Computed values

r²SCAN gives CuPd2Y4 in R-3m a C11 of 103 GPa, a C12 of 60.0 GPa, a C13 of 59.0 GPa, a C33 of 94.7 GPa, a C44 of 35.0 GPa and a C14 of 9.3 GPa.

r²SCAN predicts that BaPt4As6 in C2/c has a C11 of 202 GPa, a C12 of 105 GPa, a C13 of 58.4 GPa, a C22 of 216 GPa, a C23 of 65.3 GPa and a C33 of 244 GPa.

r2SCAN+U predicts that MgMnO6Si2 in C2/c has a C46 of -1.2 GPa.

r²SCAN gives AuHfRh in P4/nmm a C11 of 206 GPa, a C12 of 182 GPa, a C13 of 136 GPa, a C33 of 260 GPa, a C44 of 55.1 GPa and a C66 of 107 GPa.

r2SCAN+rVV10 gives SbSeY in I4/mmm a C11 of 144 GPa, a C12 of 71.0 GPa, a C13 of 26.9 GPa, a C33 of 148 GPa, a C44 of 33.0 GPa and a C66 of 68.4 GPa.

r2SCAN+rVV10 predicts that Ba2O2Sb2Se3 in C2/m has a C44 of 21.9 GPa, a C55 of 25.4 GPa, a C66 of 26.2 GPa, a C15 of 9.9 GPa, a C25 of 9.1 GPa and a C35 of 8.9 GPa.

r2SCAN+rVV10 gives C17H16N2 in P-1 a C11 of 20.2 GPa, a C12 of 7.1 GPa, a C13 of 8.6 GPa, a C22 of 18.8 GPa, a C23 of 6.1 GPa and a C33 of 24.2 GPa.

r²SCAN predicts that Al2IrO6 in P4_2/mnm has a C11 of 341 GPa, a C12 of 217 GPa, a C13 of 154 GPa, a C33 of 470 GPa, a C44 of 135 GPa and a C66 of 219 GPa.

r²SCAN predicts that Ba3Sr2Au2 in C2/m has a C46 of -0.6 GPa.

r²SCAN gives Fe2Ge2Yb in I4/mmm a C11 of 118 GPa, a C12 of 70.7 GPa, a C13 of 72.8 GPa, a C33 of 183 GPa, a C44 of 52.2 GPa and a C66 of 69.1 GPa.

r2SCAN+rVV10 predicts that Er6I10Ni in P-1 has a C11 of 51.9 GPa, a C12 of 10.4 GPa, a C13 of 10.5 GPa, a C22 of 52.9 GPa, a C23 of 11.1 GPa and a C33 of 47.1 GPa.

r²SCAN predicts that CN2S3Y6 in C2/m has a C44 of 95.4 GPa, a C55 of 94.9 GPa, a C66 of 79.2 GPa, a C15 of -16.6 GPa, a C25 of 16.9 GPa and a C35 of 0.5 GPa.

r²SCAN gives MnNi2Zn2 in C2/m a C44 of 80.6 GPa, a C55 of 51.4 GPa, a C66 of 102 GPa, a C15 of 43.0 GPa, a C25 of -19.2 GPa and a C35 of -33.4 GPa.

r2SCAN+U predicts that CrNiO5P in C2/c has a C44 of 103 GPa, a C55 of 113 GPa, a C66 of 104 GPa, a C15 of -24.9 GPa, a C25 of -4.1 GPa and a C35 of 8.6 GPa.

r²SCAN gives La2Ru2Sn2C in C2/m a C11 of 165 GPa, a C12 of 58.5 GPa, a C13 of 45.2 GPa, a C22 of 168 GPa, a C23 of 76.9 GPa and a C33 of 118 GPa.

r²SCAN predicts that Al3La2MgNi2 in Cm has a C44 of 67.7 GPa, a C55 of 36.1 GPa, a C66 of 26.2 GPa, a C15 of -3.2 GPa, a C25 of -1.5 GPa and a C35 of 3.7 GPa.